Crystal & Case & Method & Remark & Result \\
\hline
the aqueous equilibrium [CoCl3(H2O)3]⁻ ⇌ [CoCl3(OH)]²⁻ + 2 H2O + H⁺ & - & PBE0-D3(BJ)/SMD//B3LYP-D4 with no outer waters and a literature proton hydration energy & the same calculation in ωB97M-V/SMD missed its lab check; the method's mean absolute error on like measurements is 4.1 log units & dissociation constant (pKa, 25 °C) 7.2 \\
clean (110) surface of tungsten & butanethiol adsorbed, supercell area 1.13 nm², p$_{gas}$ = 10 Pa & transition-state theory on r²SCAN+rVV10 & - & log10(equilibrium coverage) of the molecularly adsorbed species at 250 °C, as a fraction of sites and with reactions neglected 0.0 \\
isolated Lu⁰–Hf⁰ atom pair & lowest-lying electronic state obtained & scalar-relativistic r²SCAN & - & HOMO energy at 1.5 Å -2.69 eV; HOMO energy at 1.6 Å -2.77 eV; HOMO energy at 1.8 Å -2.52 eV; HOMO energy at 2 Å -2.82 eV; HOMO energy at 2.2 Å -3.46 eV; HOMO energy at 2.4 Å -3.63 eV \\
the gas-phase dissociation LaBr⁺ → La⁺ + Br & - & ωB97M-V//ωB97X-D3(BJ) & not checked against measurements; includes a large, rough spin-orbit shift; an atom's spin-orbit lowering may be too small & fragmentation energy at 0 K 4.25 eV \\
ClF$_{3}$ adsorbate on a fluorinated m-ZrO$_{2}$($\bar{1}$11) slab, 18.0 F atoms/nm² & 0.75 intact molecules per nm² & ωB97M-V//r²SCAN+rVV10 & not checked against measurements; partly dissociated, with a bond stretched by over 18%; the surface is metastable, as it has a lower form; a bond of the surface opens & adsorption energy E$_{ads}$ (negative = exothermic) -0.93 eV \\
bare Si(100), with buckled dimers (p(2×2)) & N atom (in N2, which has no bond to the surface; bonded to N; one of 2 alike) of reacted N2O (split into N2 (with no bond to the surface) and O (on Si)), coverage 0.85 per nm² & PBEsol ΔSCF on r²SCAN+rVV10 geometries & not checked against measurements; other products may be lower; less sure, as electrons probably drifted into a level that the hole pulls down; a charge-transfer final state, so the main line may lie higher & N 1s binding energy shift relative to N bonded to N in gas-phase N$_{2}$O -2.72 eV \\
a-SiO$_{2}$ (4.1 OH/nm²) & C atom (in C4H10Al; bonded to 2 H, C and Al; one of 2 alike) of reacted AlEt3 (split into C4H10Al (on O) and C2H5 (on Si)), 0.69 nm⁻² coverage & HSE06 ΔSCF on r²SCAN+rVV10 geometries & not checked against measurements; one small patch, and a learned potential made the glass; the surface is metastable, as it has a lower form; other products may be lower & XPS chemical shift of C 1s with respect to C bound to 2 H, C and Al in gaseous triethylaluminium -0.07 eV \\
single Cu adatom on the Cu_0.75Pt_0.25 surface alloy on Cu(100) (alloyed in the top layer only) & - & transition-state theory on RPBE with r²SCAN+rVV10's prefactor & not checked against measurements; the added element's arrangement is assumed & hopping rate per path in the easiest direction at 25 °C 1100 s⁻¹; hopping rate per path in the easiest direction at 100 °C 90000 s⁻¹; hopping rate per path in the easiest direction at 250 °C 1.4e+07 s⁻¹; hopping rate per path in the easiest direction at 400 °C 2.2e+08 s⁻¹ \\
gas-phase electron-impact dissociative ionization Mo(CO)5(PF3) + e⁻ → PF3⁺ + Mo(CO)5 + 2e⁻ & - & ωB97M-V//ωB97X-D3(BJ) & not checked against measurements & 0 K thermochemical threshold energy 12.99 eV \\
amorphous 2:1:3 indium-gallium-zinc oxide & Zn atom (bonded to 4 O; 2.83 Å from the defect) at interstitial H (charge -1; as H on metal; nearest metals Zn at 1.6 Å, Zn at 1.9 Å, Zn at 2.8 Å, Zn at 3.0 Å and In at 3.1 Å) & r²SCAN & not checked against measurements; a learned potential made the glass; the structure isn't a minimum in HSE06; usually not the lowest form at this charge; without the cell's charged background, about 0.2 eV higher per unit of positive charge; with the core hole its sign may differ & Zn 1s XPS binding energy shift (initial-state approximation) referenced to the mean of all Zn sites in the defect-free film 0.07 eV; initial-state contribution to the Zn 1s binding energy shift, referenced to the same atom with no defect present 0.15 eV \\
an 8-layer stack of WSe2 in AbA BcB CaC AbA BcB CaC AbA BcB stacking & sites lettered from the bottom, anions in capitals & HSE06 on r²SCAN+rVV10 geometries & not checked against measurements & calculated E$_{g}$ 1.47 eV \\
the reaction SiBrN(CH3)2* → N(CH3)2* + SiBr* on Si-terminated NbSi2(10-12) & - & rev-vdW-DF2 & this method missed its lab check & transition-state energy relative to the adsorbed reactant 0.41 eV \\